Computed values

formula, symmetry, system, theory, remark, result
"H abstraction from adsorbed AlH2(N(CH3)3), giving AlH(N(CH3)3)* + H*, on Al-terminated RuAl(100)", -, -, RPBE//rev-vdW-DF2, this method puts whole depositions too far uphill, ΔE of reaction with adsorbates at infinite separation 0.51 eV
aqueous-phase reaction of NH3 with Si(SiH3)(OH)2-SiH3 (Si cluster model) that breaks the Si-Si bond, -, "3 further explicit waters, etchant at 1 mol/L, associative path", ωB97M-V/SMD//B3LYP-D4, this method missed its lab check, "gas-phase electronic contribution to the activation free energy at 25 °C 45.3 kJ/mol; implicit solvation term in ΔG‡ (25 °C) -21.9 kJ/mol; ZPE correction to the activation free energy at 25 °C 11.3 kJ/mol; finite-temperature enthalpy correction to the Gibbs free energy barrier (without ZPVE) at 25 °C -3.7 kJ/mol; entropic component of the activation free energy (−TΔS, 25 °C) 58.9 kJ/mol"
c-Si, -, "Se on a lattice site (SeSi), net spin 1 μB at charge +1 and 0 μB at charge 0", HISS, such values missed their lab check, full width at half maximum of the emission band at 0 K for electron capture at charge +1 0.06 eV; emission FWHM at 0 K for hole capture in charge state 0 0.06 eV
S substituting for Al at the Σ3 (112)[1-10] symmetric tilt grain boundary in CsCl-type NiAl, -, one solute atom per 0.80 nm², RPBE, not checked against measurements, "Δ(2γ_int) per solute atom in the Rice-Wang model, solute at its most stable site on either fracture surface (negative = embrittling) -2.18 eV"
"amorphous mixed oxide of indium, gallium and zinc in the atomic proportions 1:3:6", -, "O atom (bonded to 4 Zn; 2.87 Å from the defect) at an O vacancy (charge 0; the missing O was bonded to 4 Zn; nearest metals Zn at 1.6 Å, Zn at 1.7 Å, Zn at 1.8 Å, Zn at 1.9 Å and Zn at 2.7 Å)", LAK on r2SCAN geometries, such values missed their lab check; a learned potential made the glass, oxygen-17 quadrupolar coupling C_Q 2.99 MHz
LiIrB, Fddd, "r2SCAN structure, axes a < b < c", LAK + Boltzmann transport with a constant mean free path, the same calculation in r2SCAN missed its lab check, "weak-field ordinary Hall coefficient at 295 K with the magnetic field along the a axis 18.2 ×10⁻¹⁰ m³/C; low-field Hall coefficient R_0 for H ∥ b at T = 295 K 15.5 ×10⁻¹⁰ m³/C; low-field ordinary Hall coeff. (295 K, B ∥ c, n-type negative) -23.0 ×10⁻¹⁰ m³/C; 295 K ordinary Hall coeff. (low field, avg. over directions, − for electrons, + for holes) 3.58 ×10⁻¹⁰ m³/C"
otherwise hydrogen-covered germanium (001)-(2×1) surface, -, "reaction SiH2I2(g) → SiH2I* + I* (dissociative adsorption) at the two atoms of one dimer (bare Ge and bare Ge), 2.56 nm² cell", RPBE//r2SCAN+rVV10, not checked against measurements, "pre-reaction adsorption energy, negative when bound 0.20 eV; reaction energy from separated reactants to product -1.11 eV"
monoclinic β-Ga2O3 (C2/m) with 4.17% of the Ga atoms replaced by Si (1.6×10²¹ cm⁻³), -, "periodic array of neutral dopants, site beside 4 O, at the undoped r2SCAN lattice, site symmetry m, no spin-orbit coupling", LAK on r2SCAN geometries, not checked against measurements, Fermi level position with respect to the conduction band edge (E_F − E_c) 1.324 eV